DFT results

ωB97M(2) with measured sublimation enthalpies and rev-vdW-DF2's formation energy of the solid gives the reaction RuCp2(g) + [AlH(CH3)2]3(g) → RuAl(s) + 2 Al(CH3)3(g) + 2 CpH(g) + 1/2 H2(g) (remark: the same calculation in ωB97M-V missed its lab check) a reaction enthalpy at 298 K of 0.85 eV.
ωB97X-D3(BJ) predicts that gaseous GeCl2(OtBu)⁻ (singlet, anion of: (tert-butoxo)dichlorogermanium) has a Hirshfeld charge on the Ge atom of 0.13 e, a Hirshfeld charge on each Cl atom of -0.37 e and a Hirshfeld charge on the tert-butoxo ligand of -0.41 e.